{"compound": "Be3Zn2Se2Te3", "space_group": "R3m", "method": "r2SCAN meta-GGA", "formation energy [eV/atom]": -0.60}
{"compound": "Hf4C3N", "space_group": "Pm-3m", "method": "MS2", "formation energy [eV/atom]": -1.27}
{"compound": "Ag3Ni2Rh", "space_group": "P4/mmm", "method": "r2SCAN meta-GGA", "formation energy [eV/atom]": 0.34}
{"compound": "CdBeZn2S4", "space_group": "R3m", "method": "PET-OMat-S (machine-learned potential)", "formation energy [eV/atom]": -0.76}
{"compound": "SnCdNaK", "space_group": "F-43m", "method": "HSE06 hybrid DFT", "remark": "doubtful: it includes the strain energy of another functional's geometry", "formation energy [eV/atom]": -0.14}
{"compound": "ordered Mg0.5Cd0.5Se", "space_group": "I-42d", "method": "GGA-PBEsol", "formation energy [eV/atom]": -0.89}
{"compound": "PbCdAgNaO4", "space_group": "I-4", "method": "r2SCAN meta-GGA", "formation energy [eV/atom]": -0.94}
{"compound": "AuK3SeS", "space_group": "R3c", "method": "r2SCAN+D3(BJ)-ATM", "remark": "doubtful: it includes the strain energy of another functional's geometry", "formation energy [eV/atom]": -1.15}
{"compound": "Lu2CdSiO6", "space_group": "R-3", "method": "r2SCAN meta-GGA", "formation energy [eV/atom]": -2.96}
{"compound": "Cu2BaSrAs2", "space_group": "P-3m1", "method": "WC", "formation energy [eV/atom]": -0.84}
{"compound": "Sc2P", "space_group": "P4/nmm", "method": "PET-MAD-S 1.6 (machine-learned potential)", "formation energy [eV/atom]": -1.15}
{"compound": "Sn3MgO4", "space_group": "Amm2", "method": "HSE06 hybrid DFT", "remark": "doubtful: it includes the strain energy of another functional's geometry", "formation energy [eV/atom]": -1.49}